Relaxed structures from a DFT study of SiH3Cl adsorbed on Si-terminated tetragonal MoSi2(112) precovered with 5.6 I per nm²

They can include metastable forms and reference structures, such as a clean host or a free molecule. Learned potentials proposed many of the starting structures, and made any amorphous part.

A slab (ClH3I7Mo24Si61), relaxed in rev-vdW-DF2 with the first 48 atoms held:
96
Lattice="12.8556 0 0 -3.222 9.6417 0 0 0 30" pbc="T T F"
Si 3.178 3.18 6
Si 9.606 3.18 6
Si -0.039 6.394 6
Si 6.389 6.394 6
Si 3.172 9.608 6
Si 9.6 9.608 6
Si 5.609 2.397 6.673
Si 12.036 2.397 6.673
Si 2.392 5.611 6.673
Si 8.82 5.611 6.673
Si -0.825 8.825 6.673
Si 5.603 8.825 6.673
Mo 1.581 1.583 7.321
Mo 8.009 1.583 7.321
Mo 4.793 4.797 7.321
Mo 11.22 4.797 7.321
Mo 1.576 8.011 7.321
Mo 8.004 8.011 7.321
Si 3.982 0.769 7.968
Si 10.41 0.769 7.968
Si 0.765 3.983 7.968
Si 7.193 3.983 7.968
Si 3.977 7.197 7.968
Si 10.404 7.197 7.968
Si 3.196 3.199 8.641
Si 9.624 3.199 8.641
Si -0.02 6.413 8.641
Si 6.407 6.413 8.641
Si 3.191 9.627 8.641
Si 9.619 9.627 8.641
Mo 5.597 2.385 9.289
Mo 12.024 2.385 9.289
Mo 2.38 5.599 9.289
Mo 8.808 5.599 9.289
Mo -0.836 8.813 9.289
Mo 5.591 8.813 9.289
Si 1.57 1.571 9.937
Si 7.997 1.571 9.937
Si 4.781 4.785 9.937
Si 11.209 4.785 9.937
Si 1.564 7.999 9.937
Si 7.992 7.999 9.937
Si 4 0.787 10.609
Si 10.428 0.787 10.609
Si 0.784 4.001 10.609
Si 7.212 4.001 10.609
Si 3.995 7.215 10.609
Si 10.423 7.215 10.609
Mo 3.195 3.191 11.24
Mo 3.183 9.619 11.232
Mo 9.618 9.629 11.239
Mo 9.606 3.2 11.263
Mo -0.01 6.411 11.265
Mo 6.41 6.392 11.254
Si -0.794 2.403 11.86
Si 5.551 2.445 11.858
Si 2.406 5.614 11.881
Si 8.816 5.611 11.867
Si -0.817 8.82 11.865
Si 5.572 8.835 11.89
Si 8.118 1.536 12.632
Si 1.61 8.028 12.643
Si 1.575 1.569 12.749
Si 8.018 8.005 12.738
Si 4.777 4.774 12.774
Si 11.243 4.795 12.785
Mo 3.995 0.767 13.15
Mo 10.473 0.798 13.127
Mo 0.805 4.004 13.126
Mo 10.435 7.229 13.11
Mo 7.251 4.04 13.245
Mo 4.024 7.218 13.162
Si 9.661 3.142 13.849
Si 6.426 6.369 13.812
Si 9.598 9.59 13.834
Si 3.177 3.074 13.871
Si -0.006 6.396 13.866
Si 6.19 1.718 14.04
Si -0.724 2.437 14.47
Si 2.647 5.43 14.476
Si 9.104 5.569 14.455
Si 5.94 8.674 14.469
Si -0.871 8.899 14.472
Si 2.875 9.057 14.489
I 6.552 3.312 15.995
I -0.801 2.625 16.946
I 2.909 5.058 16.95
I 9.175 5.718 16.942
I 6.287 8.717 16.933
I 2.39 9.007 16.936
I -1.41 9.216 16.917
H -0.251 6.045 17.591
Si -0.241 6.372 19.039
H 0.765 7.419 19.359
H -1.593 6.777 19.51
Cl 0.289 4.653 20.083

A slab (ClH3I7Mo24Si61), relaxed in rev-vdW-DF2 with the first 48 atoms held:
96
Lattice="12.8556 0 0 -3.222 9.6417 0 0 0 30" pbc="T T F"
Si 3.178 3.18 6
Si 9.606 3.18 6
Si -0.039 6.394 6
Si 6.389 6.394 6
Si 3.172 9.608 6
Si 9.6 9.608 6
Si 5.609 2.397 6.673
Si 12.036 2.397 6.673
Si 2.392 5.611 6.673
Si 8.82 5.611 6.673
Si -0.825 8.825 6.673
Si 5.603 8.825 6.673
Mo 1.581 1.583 7.321
Mo 8.009 1.583 7.321
Mo 4.793 4.797 7.321
Mo 11.22 4.797 7.321
Mo 1.576 8.011 7.321
Mo 8.004 8.011 7.321
Si 3.982 0.769 7.968
Si 10.41 0.769 7.968
Si 0.765 3.983 7.968
Si 7.193 3.983 7.968
Si 3.977 7.197 7.968
Si 10.404 7.197 7.968
Si 3.196 3.199 8.641
Si 9.624 3.199 8.641
Si -0.02 6.413 8.641
Si 6.407 6.413 8.641
Si 3.191 9.627 8.641
Si 9.619 9.627 8.641
Mo 5.597 2.385 9.289
Mo 12.024 2.385 9.289
Mo 2.38 5.599 9.289
Mo 8.808 5.599 9.289
Mo -0.836 8.813 9.289
Mo 5.591 8.813 9.289
Si 1.57 1.571 9.937
Si 7.997 1.571 9.937
Si 4.781 4.785 9.937
Si 11.209 4.785 9.937
Si 1.564 7.999 9.937
Si 7.992 7.999 9.937
Si 4 0.787 10.609
Si 10.428 0.787 10.609
Si 0.784 4.001 10.609
Si 7.212 4.001 10.609
Si 3.995 7.215 10.609
Si 10.423 7.215 10.609
Mo 3.196 3.186 11.243
Mo 3.183 9.619 11.229
Mo 9.616 3.177 11.283
Mo -0.015 6.409 11.257
Mo 6.41 6.403 11.265
Mo 9.597 9.636 11.264
Si 5.556 8.848 11.845
Si 5.555 2.438 11.853
Si 12.047 2.404 11.859
Si 2.405 5.606 11.862
Si 8.819 5.615 11.873
Si -0.81 8.818 11.865
Si 1.6 8.021 12.636
Si 8.117 1.537 12.654
Si 1.603 1.578 12.72
Si 8.034 8.002 12.73
Si -1.588 4.801 12.766
Si 4.768 4.762 12.772
Mo 0.82 4.01 13.108
Mo -2.411 7.228 13.115
Mo 3.999 7.211 13.143
Mo 3.997 0.762 13.159
Mo 7.254 4.029 13.23
Mo 10.478 0.812 13.274
Si 9.683 3.18 13.845
Si 6.452 6.299 13.82
Si -3.183 9.569 13.844
Si 3.194 3.085 13.886
Si 0.012 6.382 13.857
Si 6.172 1.745 14.051
Si 5.835 8.512 14.252
Si -0.468 2.332 14.451
Si 2.603 5.453 14.459
Si 9.193 5.511 14.467
Si -0.756 8.804 14.486
Si 2.893 9.088 14.464
I 6.538 3.345 15.993
I 9.896 0.203 16.183
I -0.436 2.65 16.942
I 2.793 5.229 16.949
I 9.135 5.72 16.964
I -1.138 8.8 16.974
I 2.784 9.061 16.98
H 3.802 1.991 17.333
Si 3.691 1.998 18.812
H 2.346 2.457 19.254
H 4.022 0.678 19.408
Cl 5.099 3.356 19.539

A slab (ClH3I7Mo24Si61), relaxed in rev-vdW-DF2 with the first 48 atoms held:
96
Lattice="12.8556 0 0 -3.222 9.6417 0 0 0 30" pbc="T T F"
Si 3.178 3.18 6
Si 9.606 3.18 6
Si -0.039 6.394 6
Si 6.389 6.394 6
Si 3.172 9.608 6
Si 9.6 9.608 6
Si 5.609 2.397 6.673
Si 12.036 2.397 6.673
Si 2.392 5.611 6.673
Si 8.82 5.611 6.673
Si -0.825 8.825 6.673
Si 5.603 8.825 6.673
Mo 1.581 1.583 7.321
Mo 8.009 1.583 7.321
Mo 4.793 4.797 7.321
Mo 11.22 4.797 7.321
Mo 1.576 8.011 7.321
Mo 8.004 8.011 7.321
Si 3.982 0.769 7.968
Si 10.41 0.769 7.968
Si 0.765 3.983 7.968
Si 7.193 3.983 7.968
Si 3.977 7.197 7.968
Si 10.404 7.197 7.968
Si 3.196 3.199 8.641
Si 9.624 3.199 8.641
Si -0.02 6.413 8.641
Si 6.407 6.413 8.641
Si 3.191 9.627 8.641
Si 9.619 9.627 8.641
Mo 5.597 2.385 9.289
Mo 12.024 2.385 9.289
Mo 2.38 5.599 9.289
Mo 8.808 5.599 9.289
Mo -0.836 8.813 9.289
Mo 5.591 8.813 9.289
Si 1.57 1.571 9.937
Si 7.997 1.571 9.937
Si 4.781 4.785 9.937
Si 11.209 4.785 9.937
Si 1.564 7.999 9.937
Si 7.992 7.999 9.937
Si 4 0.787 10.609
Si 10.428 0.787 10.609
Si 0.784 4.001 10.609
Si 7.212 4.001 10.609
Si 3.995 7.215 10.609
Si 10.423 7.215 10.609
Mo 3.195 3.191 11.239
Mo 3.183 9.619 11.232
Mo 9.618 9.629 11.239
Mo 9.605 3.2 11.263
Mo -0.01 6.411 11.265
Mo 6.41 6.392 11.254
Si -0.794 2.403 11.86
Si 5.55 2.445 11.858
Si 2.406 5.614 11.881
Si 8.816 5.611 11.867
Si -0.817 8.82 11.865
Si 5.571 8.835 11.89
Si 8.118 1.536 12.632
Si 1.609 8.028 12.643
Si 1.575 1.569 12.748
Si 8.018 8.005 12.738
Si 4.777 4.774 12.774
Si 11.243 4.794 12.785
Mo 3.994 0.768 13.15
Mo 10.473 0.798 13.127
Mo 0.805 4.004 13.126
Mo 10.435 7.229 13.11
Mo 7.251 4.04 13.245
Mo 4.024 7.218 13.162
Si 9.66 3.142 13.849
Si 6.426 6.369 13.812
Si 9.597 9.591 13.834
Si 3.177 3.074 13.872
Si -0.007 6.395 13.866
Si 6.189 1.718 14.04
Si -0.726 2.438 14.47
Si 2.647 5.43 14.477
Si 9.101 5.572 14.455
Si 5.939 8.674 14.47
Si -0.873 8.902 14.472
Si 2.875 9.057 14.489
I 6.552 3.311 15.995
I -0.804 2.623 16.946
I 2.909 5.057 16.95
I 9.171 5.719 16.941
I 6.286 8.717 16.933
I 2.389 9.006 16.936
I -1.411 9.215 16.917
H -0.255 6.036 17.581
Si -0.251 6.363 19.029
H 0.751 7.413 19.352
H -1.605 6.765 19.496
Cl 0.279 4.646 20.077

A slab (ClH3I7Mo24Si61), relaxed in rev-vdW-DF2 with the first 48 atoms held:
96
Lattice="12.8556 0 0 -3.222 9.6417 0 0 0 30" pbc="T T F"
Si 3.178 3.18 6
Si 9.606 3.18 6
Si -0.039 6.394 6
Si 6.389 6.394 6
Si 3.172 9.608 6
Si 9.6 9.608 6
Si 5.609 2.397 6.673
Si 12.036 2.397 6.673
Si 2.392 5.611 6.673
Si 8.82 5.611 6.673
Si -0.825 8.825 6.673
Si 5.603 8.825 6.673
Mo 1.581 1.583 7.321
Mo 8.009 1.583 7.321
Mo 4.793 4.797 7.321
Mo 11.22 4.797 7.321
Mo 1.576 8.011 7.321
Mo 8.004 8.011 7.321
Si 3.982 0.769 7.968
Si 10.41 0.769 7.968
Si 0.765 3.983 7.968
Si 7.193 3.983 7.968
Si 3.977 7.197 7.968
Si 10.404 7.197 7.968
Si 3.196 3.199 8.641
Si 9.624 3.199 8.641
Si -0.02 6.413 8.641
Si 6.407 6.413 8.641
Si 3.191 9.627 8.641
Si 9.619 9.627 8.641
Mo 5.597 2.385 9.289
Mo 12.024 2.385 9.289
Mo 2.38 5.599 9.289
Mo 8.808 5.599 9.289
Mo -0.836 8.813 9.289
Mo 5.591 8.813 9.289
Si 1.57 1.571 9.937
Si 7.997 1.571 9.937
Si 4.781 4.785 9.937
Si 11.209 4.785 9.937
Si 1.564 7.999 9.937
Si 7.992 7.999 9.937
Si 4 0.787 10.609
Si 10.428 0.787 10.609
Si 0.784 4.001 10.609
Si 7.212 4.001 10.609
Si 3.995 7.215 10.609
Si 10.423 7.215 10.609
Mo 9.625 9.623 11.237
Mo 3.179 3.211 11.292
Mo 9.628 3.198 11.257
Mo -0.017 6.385 11.252
Mo 6.386 6.409 11.268
Mo 3.203 9.606 11.261
Si 2.345 5.663 11.836
Si 5.619 2.4 11.87
Si 12.028 2.408 11.865
Si 8.837 5.608 11.854
Si -0.798 8.815 11.853
Si 5.605 8.829 11.86
Si 1.563 1.56 12.663
Si 4.88 4.761 12.672
Si 11.213 4.775 12.717
Si 8.015 7.997 12.72
Si 8.044 1.577 12.755
Si 1.591 7.988 12.809
Mo 4.026 0.776 13.121
Mo 10.463 0.783 13.108
Mo 7.245 4.007 13.137
Mo 10.435 7.218 13.102
Mo 0.785 3.971 13.271
Mo 4.047 7.266 13.258
Si -0.104 6.505 13.843
Si 9.649 9.508 13.821
Si 3.205 9.611 13.831
Si 3.155 2.906 13.946
Si 9.654 3.143 13.87
Si 6.474 6.353 13.855
Si 2.916 5.165 14.142
Si 8.977 5.576 14.445
Si -0.584 2.105 14.462
Si 5.893 2.281 14.479
Si 5.944 8.755 14.45
Si -0.719 8.852 14.47
I 0.039 4.999 15.937
I 3.511 6.615 16.116
I -0.343 1.625 16.941
I 8.868 5.938 16.934
I 5.941 9.069 16.931
I 5.73 2.418 16.974
I -0.447 8.786 16.956
H 9.288 2.655 17.551
Si 9.472 3.061 18.966
H 10.654 3.947 19.138
H 8.244 3.687 19.523
Cl 9.832 1.331 20.074

A slab (ClH3I7Mo24Si61), relaxed in rev-vdW-DF2 with the first 48 atoms held:
96
Lattice="12.8556 0 0 -3.222 9.6417 0 0 0 30" pbc="T T F"
Si 3.178 3.18 6
Si 9.606 3.18 6
Si -0.039 6.394 6
Si 6.389 6.394 6
Si 3.172 9.608 6
Si 9.6 9.608 6
Si 5.609 2.397 6.673
Si 12.036 2.397 6.673
Si 2.392 5.611 6.673
Si 8.82 5.611 6.673
Si -0.825 8.825 6.673
Si 5.603 8.825 6.673
Mo 1.581 1.583 7.321
Mo 8.009 1.583 7.321
Mo 4.793 4.797 7.321
Mo 11.22 4.797 7.321
Mo 1.576 8.011 7.321
Mo 8.004 8.011 7.321
Si 3.982 0.769 7.968
Si 10.41 0.769 7.968
Si 0.765 3.983 7.968
Si 7.193 3.983 7.968
Si 3.977 7.197 7.968
Si 10.404 7.197 7.968
Si 3.196 3.199 8.641
Si 9.624 3.199 8.641
Si -0.02 6.413 8.641
Si 6.407 6.413 8.641
Si 3.191 9.627 8.641
Si 9.619 9.627 8.641
Mo 5.597 2.385 9.289
Mo 12.024 2.385 9.289
Mo 2.38 5.599 9.289
Mo 8.808 5.599 9.289
Mo -0.836 8.813 9.289
Mo 5.591 8.813 9.289
Si 1.57 1.571 9.937
Si 7.997 1.571 9.937
Si 4.781 4.785 9.937
Si 11.209 4.785 9.937
Si 1.564 7.999 9.937
Si 7.992 7.999 9.937
Si 4 0.787 10.609
Si 10.428 0.787 10.609
Si 0.784 4.001 10.609
Si 7.212 4.001 10.609
Si 3.995 7.215 10.609
Si 10.423 7.215 10.609
Mo 3.195 3.185 11.237
Mo 3.183 9.618 11.229
Mo 9.617 3.179 11.283
Mo -0.015 6.41 11.264
Mo 6.411 6.402 11.267
Mo 9.595 9.636 11.262
Si 5.555 8.847 11.846
Si 5.554 2.44 11.853
Si 12.051 2.404 11.86
Si 2.404 5.605 11.866
Si 8.819 5.615 11.871
Si -0.811 8.819 11.863
Si 8.122 1.538 12.644
Si 1.601 8.019 12.632
Si 1.598 1.575 12.725
Si 8.032 8 12.733
Si -1.585 4.807 12.773
Si 4.766 4.755 12.775
Mo 0.822 4.008 13.112
Mo -2.414 7.233 13.117
Mo 4.001 7.207 13.144
Mo 3.998 0.762 13.15
Mo 7.256 4.026 13.234
Mo 10.475 0.813 13.275
Si 9.687 3.19 13.845
Si 6.446 6.293 13.824
Si -3.197 9.581 13.841
Si 3.196 3.074 13.88
Si 0.011 6.389 13.872
Si 6.187 1.712 14.039
Si 5.835 8.507 14.252
Si -0.514 2.37 14.457
Si 2.649 5.42 14.468
Si 9.162 5.536 14.46
Si -0.798 8.854 14.476
Si 2.869 9.057 14.475
I 6.585 3.287 16.002
I 9.856 0.216 16.184
I -0.557 2.744 16.93
I 2.946 5.04 16.945
I 9.069 5.845 16.947
I -1.213 9.188 16.943
I 2.681 8.97 16.978
H -0.27 6.008 17.587
Si -0.237 6.364 19.027
H 0.818 7.365 19.328
H -1.567 6.829 19.505
Cl 0.221 4.632 20.092

A slab (ClH3I7Mo24Si61), relaxed in rev-vdW-DF2 with the first 48 atoms held:
96
Lattice="12.8556 0 0 -3.222 9.6417 0 0 0 30" pbc="T T F"
Si 3.178 3.18 6
Si 9.606 3.18 6
Si -0.039 6.394 6
Si 6.389 6.394 6
Si 3.172 9.608 6
Si 9.6 9.608 6
Si 5.609 2.397 6.672
Si 12.036 2.397 6.672
Si 2.392 5.611 6.672
Si 8.82 5.611 6.672
Si -0.825 8.824 6.672
Si 5.603 8.824 6.672
Mo 1.581 1.583 7.32
Mo 8.009 1.583 7.32
Mo 4.793 4.797 7.32
Mo 11.22 4.797 7.32
Mo 1.576 8.01 7.32
Mo 8.004 8.01 7.32
Si 3.982 0.769 7.968
Si 10.41 0.769 7.968
Si 0.765 3.983 7.968
Si 7.193 3.983 7.968
Si 3.977 7.197 7.968
Si 10.404 7.197 7.968
Si 3.196 3.199 8.641
Si 9.624 3.199 8.641
Si -0.02 6.413 8.641
Si 6.407 6.413 8.641
Si 3.191 9.627 8.641
Si 9.619 9.627 8.641
Mo 5.597 2.385 9.289
Mo 12.024 2.385 9.289
Mo 2.38 5.599 9.289
Mo 8.808 5.599 9.289
Mo -0.836 8.813 9.289
Mo 5.591 8.813 9.289
Si 1.57 1.571 9.937
Si 7.997 1.571 9.937
Si 4.781 4.785 9.937
Si 11.209 4.785 9.937
Si 1.564 7.999 9.937
Si 7.992 7.999 9.937
Si 4 0.787 10.609
Si 10.428 0.787 10.609
Si 0.784 4.001 10.609
Si 7.212 4.001 10.609
Si 3.995 7.215 10.609
Si 10.423 7.215 10.609
Mo 3.186 9.619 11.243
Mo 3.198 3.2 11.264
Mo 9.627 3.204 11.253
Mo -0.014 6.403 11.294
Mo 6.401 6.403 11.256
Mo 9.617 9.631 11.251
Si 5.615 2.395 11.873
Si 12.038 2.412 11.868
Si 8.826 5.608 11.864
Si -0.817 8.844 11.866
Si 5.602 8.837 11.857
Si 2.382 5.601 11.983
Si 4.857 4.77 12.591
Si 1.57 1.592 12.695
Si 8.007 1.562 12.75
Si 1.628 8.043 12.72
Si 7.977 8.004 12.732
Si 11.208 4.799 12.765
Mo 4.015 0.822 13.137
Mo 10.433 0.792 13.12
Mo 7.24 3.998 13.139
Mo 4.058 7.227 13.146
Mo 10.382 7.242 13.111
Mo 0.771 3.939 13.178
Si 9.611 3.147 13.839
Si -0.187 6.73 13.802
Si 9.564 9.583 13.83
Si 3.176 3.145 13.864
Si 6.423 6.341 13.854
Si 3.216 9.534 13.85
Si 5.913 2.213 14.483
Si -0.762 2.316 14.476
Si 8.927 5.613 14.475
Si 5.84 8.742 14.463
Si -0.952 9.107 14.496
Si 3.549 5.389 14.716
I 0.666 5.344 15.728
I 6.21 1.782 16.942
I 6.066 8.696 16.94
I 12.023 2.172 16.983
I 9.062 5.51 16.963
I -0.854 9.004 16.992
I 4.242 5.122 17.106
H -0.032 6.181 18.864
H 1.11 4.114 19.496
Si 0.15 5.163 19.933
Cl 11.172 4.269 20.29
H 0.608 5.807 21.192
